DFT results

ωB97M-V//ωB97X-D3(BJ) predicts that the dissociation of RuI(CO)4⁺ into RuI(CO)3 and CO⁺ in the gas phase (remark: not checked against measurements) has a 0 K dissociation energy of 7.74 eV. PBEsol ΔSCF on r2SCAN+rVV10 geometries gives an F atom (in C4F5; bonded to C; F-C 1.31 Å; one of 2 alike) of reacted hexafluorobutadiene (split into C4F5 (on N) and F (on Si)) on amorphous Si3N4 surface with 4.3 NH2 and 4.3 NH groups per nm² (coverage 0.86 × 10¹⁴ cm⁻²) (remark: not checked against measurements; one small patch, and a learned potential made the glass; the surface is metastable, as it has a lower form; other products may be lower) a F 1s binding energy shift vs. C-bonded F in gaseous C4F6 (F–C bond length 1.31 Å) of -2.30 eV. ωB97M-V//r2SCAN+rVV10 predicts that the reaction Hf* + 4 Cl* + 4 Hhfac(g) → Hf vacancy + Hf(hfac)4(g) + 4 HCl(g) at a top Hf atom (originally bonded to 4 O and 3 Cl) on chlorinated monoclinic HfO2(-111) surface at a Cl coverage of 9.2 nm⁻² (1.31 nm² slab cell) (remark: r2SCAN+rVV10 missed its lab check on which materials etch; includes the strain of a crowded layer; may include a rearrangement of the surface) has a ΔE_rxn per atom removed (overall reaction) of 0.04 eV. r2SCAN+rVV10 predicts that the band of the symmetric N-C stretch of CH3 bonded to N (mixed with the rock of CH3 bonded to N; one mode per cell) at the reacting site after the step SiMe3(NMe2) → SiMe3* + NMe2* on bare (0001) surface of α-Al2O3 (1.4 nm² per periodic cell) (remark: such values missed their lab check in r2SCAN+rVV10; the product may have lower forms) has a harmonic frequency of 990 cm^-1 and a ν̃_harm with H replaced by ²H of 847 cm^-1. HSE06 hybrid DFT gives Al_Ti in rutile TiO2 (space group P4_2/mnm) (charge 0, spin 1/2, about C1 symmetry, nucleus: Ti with 6 O at 1.82 to 2.16 Å, 2.16 Å from the atom with the most spin) an A_iso(⁴⁷Ti) of 2.75 MHz, an anisotropic HFCC b(⁴⁷Ti) in A∥ = A_iso + 2b of 0.17 MHz, a ⁴⁷Ti QCC of 23.0 MHz, an electric field gradient asymmetry parameter of 0.77, a net spin within the atom's Voronoi cell of -0.015 electrons and a PAW-sphere s spin population of the atom of -0.001 electrons. r2SCAN meta-GGA gives an In atom (bonded to 5 O at 2.08 to 2.18 Å) in InGaZnO4 quenched into the amorphous state at 3 K ps⁻¹ (sample 8, generated by quenching, no defect introduced) (remark: such values missed their lab check, which had only other elements; a learned potential made the glass) a ¹¹⁵In C_Q of 216 MHz and a quadrupolar asymmetry parameter η_Q of 0.57. rev-vdW-DF2 predicts that CH3NCH* dissociation to CH3N* and CH* on the silicon-terminated hexagonal MoSi2(10-11) surface (remark: this method missed its lab check; the barrier may be too low, as DFT didn't follow the whole path) has an activation energy (E_a) relative to the adsorbed reactant state of 1.13 eV. r2SCAN ΔSCF on r2SCAN+rVV10 geometries gives a surface Al atom (bonded to 6 Al, and to F of the adsorbate; 0.4 Å above the adsorbate-free surface's top heavy atom) beside adsorbed atomic F on uncovered (111) face of aluminum (coverage 0.91 × 10¹⁴ cm⁻²) (remark: its lab check passed, but had no case like this) an Al 2p3/2 core-level binding energy relative to E_F (calibrated against one experimental peak) of 72.94 eV, an Al 2p3/2 relative binding energy (substrate line set to zero) of 0.29 eV, an Al 2p3/2 XPS shift due to initial-state effects, measured from the substrate's own peak of 0.02 eV and a final-state component of the Al 2p3/2 CLS (referenced to the substrate line) of 0.27 eV. r2SCAN+rVV10 gives a C atom (in C6H6N; bonded to H and 2 C; one of 5 alike) of the adsorbed product of the step OH* + aniline → NHPh* + H2O on SiO2 (amorphous, 4.1 surface OH per nm²) (coverage 0.69 × 10¹⁴ cm⁻²) (remark: one small patch, and a learned potential made the glass; the surface is metastable, as it has a lower form; the product may have lower forms) an interatomic distance between bonded C and H atoms of 1.08 Å, a C–C bond length of 1.39 Å and a vertical position with respect to the top non-H surface atom prior to adsorption of -0.5 Å. optB88-vdW//rev-vdW-DF2 predicts that the reaction TiCpCl3* → TiCl3* + (Cp)* on Al-terminated γ-TiAl(110) (remark: this method puts whole depositions too far uphill) has an energy of reaction with all species adsorbed separately of -0.25 eV. r2SCAN+rVV10//rev-vdW-DF2 predicts that the reaction Mo(CH3C(O)CHC(CH2)O)(acac)* → Mo(acac)* + CH3C(O)CHC(CH2)O* on Mo(321) (acac: acetylacetonate) (remark: the same calculation in rev-vdW-DF2 missed its lab check; the barrier may be too low, as DFT didn't follow the whole path) has an activation energy (E_a) relative to the adsorbed reactant state of 1.80 eV. one-shot HSE06 on r2SCAN+rVV10 orbitals and geometries predicts that a Wulff-shaped particle of cubic P-43m ZrO2 (bare, from bulk and surface energies alone) (remark: the same calculation in r2SCAN+rVV10 missed its lab check; rests on films that keep their phase only while their symmetry is held; rough under about 2 nm) has an equivalent sphere diameter below which it is more stable than the monoclinic (P21/c) phase (at that phase's density) of 0.73 nm. harmonic transition-state theory on rev-vdW-DF2 gives the reaction CCHCHCHC* + O* → CCHCHCC* + OH* on Rh(211) (remark: this method missed its lab check on barriers) a log10 of the site-normalized forward rate constant in s⁻¹ at unit coverages, 200 °C of -2.5, a log10 of the site-normalized forward rate constant in s⁻¹ at unit coverages, 300 °C of 0.2, a log10 of the site-normalized forward rate constant in s⁻¹ at unit coverages, 400 °C of 2.1 and a log10 of the reverse rate constant in s⁻¹ at 300 °C, per site at unit coverages of 2.2. a collision-limit estimate on CCSD(T)//PBE0-D3(BJ) gives the gas-phase reaction TaMe3 → TaMe2 + Me (remark: not checked against measurements; a ground state's spin is unsure) an upper-bound log10 k(p→∞) at 200 °C, with k in s⁻¹ of -16.5, an upper-bound log10 k(p→∞) at 300 °C, with k in s⁻¹ of -10.6 and an upper-bound log10 k(p→∞) at 400 °C, with k in s⁻¹ of -6.5. rev-vdW-DF2 predicts that CCHCHCHCCHC adsorbed on Ni(111) (remark: this method missed its lab check) has a formation energy referenced to gas-phase CH4 and H2 of 7.89 eV. r2SCAN-D4/SMD//B3LYP-D4 with no outer waters gives the aqueous conversion of [Cu(CH3O3S)(H2O)5]⁺ (octahedral, doublet, ligand bound by 1 sulfuryl O) to [Cu(CH3O3S)(H2O)4]⁺ (square pyramidal, doublet, ligand bound by 1 sulfuryl O) (balanced by liquid water; ligand, in any protonation state: methanesulfonate) (remark: not checked against measurements) a ΔG° at 25 °C of 2.6 kJ mol⁻¹. ωB97M-V//ωB97X-D3(BJ) predicts that the gas-phase ion-pair dissociation e⁻ + HfH2F2 → HfH2F⁺ + F⁻ + e⁻ (remark: not checked against measurements) has a thermodynamic threshold energy at 0 K of 11.34 eV. r2SCAN+rVV10 gives a shorted capacitor of polar (Pca21) Hf0.5Zr0.5O2 (111) between Ru(0001) electrodes (6 cation planes thick, ordered alloy, hcp Ru strained to fit the film, abrupt single-domain model, polarization counted from cubic fluorite, with Y in place of all the outermost cations and 1/2 O removed for each outermost cation at its top interface, polarized toward the top interface, at the interface that the polarization points away from) (remark: not checked against measurements) an interlayer spacing between the last cation layer of the film and the first electrode layer of 2.89 Å, a buckling Δz of the first electrode plane of 0.15 Å, a net Bader charge on the half of the electrode adjacent to the interface of 1.34 e/nm², an average Bader charge per O atom in the film's outermost O layer of -1.24 e and a maximum vertical offset Δz of the film's O from its outermost cations (positive toward the electrode) of 0.98 Å. DFT (PBEsol) predicts that Mn impurity at the (10-13) symmetric tilt boundary with [1-210] tilt axis in hexagonal close-packed Ru (one segregated atom for every 0.67 nm² of boundary) (remark: the same calculation in r2SCAN missed its lab check) has a segregation energy at the most stable site, relative to a substitutional site in bulk Ru (negative = favorable segregation) of -0.18 eV. B2GP-PLYP-D3(BJ)//ωB97X-D3(BJ) predicts that the gas-phase dissociative electron attachment e⁻ + SiCl3(OiPr) → SiCl2(OiPr)⁻ + Cl (remark: not checked against measurements) has a thermodynamic threshold energy at 0 K of 2.26 eV. HSE06 hybrid DFT predicts that H_i in zinc-blende GaAs (space group F-43m) (charge 0, spin 1/2, about C3v symmetry, nucleus: H with 1 Ga at 1.68 Å and 1 As at 1.71 Å, part of the defect, 1.71 Å from the atom with the most spin) (remark: this charge is never the stable one) has a ¹H A-tensor principal component of least magnitude of -10.6 MHz, a ¹H A-tensor principal component of second-largest magnitude of -10.6 MHz and a ¹H A-tensor principal component of greatest magnitude of 41.1 MHz. HSE06 on r2SCAN geometries predicts that an O atom (bonded to 1 In, 2 Ga and 1 Zn; 3.73 Å from the defect) at interstitial H (charge +1; as a hydroxyl; nearest metals Zn at 2.2 Å, Ga at 2.4 Å, Zn at 2.4 Å, In at 2.6 Å and In at 2.8 Å) in amorphous indium gallium zinc oxide with an atomic ratio of In:Ga:Zn = 2:1:1 (remark: such values missed their lab check; a learned potential made the glass) has a ¹⁷O QCC (C_Q) of 3.91 MHz. PBEsol on rescaled r2SCAN geometries predicts that an extra C atom in amorphous Ti42Si8N50 (in one cell, at the highest saddle of the easiest endless path, with nearby atoms N 1.33, Ti 2.09, Ti 2.15, Ti 2.22 Å away, without zero-point energy) (remark: not checked against measurements; for H in metallic glasses such barriers are mostly above the measured ones; a learned potential made the glass) has an activation energy of permeation (per atom, from diamond) of 2.81 eV. PBE0-D3(BJ)/SMD//B3LYP-D4 gives the aqueous cleavage of the Si-N bond of Si(NH2)2F-NHSiH3 (a cluster model of silicon nitride) by NH2O⁻ (3 further explicit waters, etchant at 1 mol/L, associative path) (remark: this method missed its lab check; in ωB97M-V/SMD it lies below a neighboring minimum, so is no barrier from that side; the vibrations don't confirm a saddle) a G(TS5, Si–N cleavage) − G(separated reactants) at 25 °C of 38.9 kJ mol⁻¹. HSE06 band edges on the r2SCAN+rVV10 line-up gives a shorted capacitor of wurtzite AlN (0001) between Co-ended CoAl(001) electrodes (8 cation planes thick, CsCl-type CoAl strained to fit the film, abrupt single-domain model) (remark: this method missed its lab check) a Φ_n (P pointing away from the interface) of 3.21 eV, a Schottky barrier for electrons Φ_Bn (P toward the contact) of 2.59 eV, a hole barrier Φ_h at the interface with negative bound polarization charge of 2.44 eV and a hole SBH at the interface on the head side of the polarization vector of 3.06 eV. optB88-vdW//rev-vdW-DF2 gives the reaction C2H6* → 2 CH3* on Si/Ti-terminated C54-TiSi2(131) (axes a < b < c) (remark: not checked against measurements) an energy of reaction with all species adsorbed separately of 0.13 eV. DD-PBE0 on HSE06 geometries predicts that In on Zn's site next to a vacancy of Zn in wurtzite ZnO (space group P63mc) (charge 0, spin 1/2, about C1 symmetry, nucleus: Zn with 4 O at 1.94 to 2.00 Å, 2.0 Å from the atom with the most spin) (remark: the isotropic part lacks core polarization) has a ⁶⁷Zn Fermi contact parameter a of -19.0 MHz and a ⁶⁷Zn anisotropic hyperfine constant b (A∥ = a + 2b) of -1.82 MHz. HSE06 ΔSCF on r2SCAN+rVV10 geometries gives a C atom (in C3H9Si; bonded to 3 H and Si; one of 3 alike) of reacted SiMe3(OH) (split into C3H9Si (on Si) and OH (on Si)) on Si(100)-p(2×2) (clean, buckled dimers) (coverage 0.85 × 10¹⁴ cm⁻²) (remark: not checked against measurements; other products may be lower) a core-level C 1s binding-energy shift (relative to C bonded to 3 H and Si in gaseous SiMe3(OH)) of -0.80 eV. r2SCAN+rVV10 with PBEsol's Born charges and ε∞ predicts that CaZrO3 crystallized in a perovskite lattice ((001)-oriented film under -2% biaxial strain, space group P21/m, pseudocubic axes with a ≤ b, single domain, 0 K, constant strain) (remark: not checked against measurements) has a mean static dielectric constant ε_0 of 33.0, a static relative permittivity along the film normal of 35.3, a static relative permittivity along the a axis of 22.8, a static permittivity ε_b of 40.8 and a c-axis static κ of 35.3. r2SCAN meta-GGA gives the Al-O pair (Al on Ir's site and O off-centre on a vacant Ir site) in Ir (space group Fm-3m) (108-site supercell, 2.89 Å apart, on lattice sites 2.72 Å apart, sharing 1 host neighbour, O beside 3 Ir) an excess relaxation volume of the pair over the two separated defects combined of 0.3 Å^3, a maximum displacement d_max of the host atoms of 0.12 Å, a Bader charge on Al of 2.19 e, a closest Al-Ir contact of 2.67 Å, an off-center displacement of Al of 0.04 Å and a Bader charge on O of -0.80 e. r2SCAN meta-GGA gives an O atom (bonded to 1 In and 2 Ga; 3.27 Å from the defect) at an O vacancy (charge +2; the missing O was bonded to 3 In and 1 Ga; nearest metals In at 2.4 Å, In at 2.4 Å, In at 2.7 Å, Ga at 3.0 Å and Ga at 3.5 Å) in amorphous In-Ga oxide (In:Ga = 3:1) (remark: not checked against measurements; a learned potential made the glass; includes a lasting rearrangement of the glass; without the cell's charged background, about 0.2 eV higher per unit of positive charge; with the core hole its sign may differ) an initial-state O 1s core-level shift (CLS) from the mean O binding energy in the defect-free film of -0.03 eV and an initial-state O 1s core-level binding energy shift relative to the same atom in the defect-free structure of -0.07 eV. ωB97M-V//ωB97X-D3(BJ) predicts that the gas-phase dissociation SnMe2(CF3)⁻ → SnMe2 + CF3⁻ (remark: not checked against measurements) has a 0 K dissociation energy of 2.29 eV.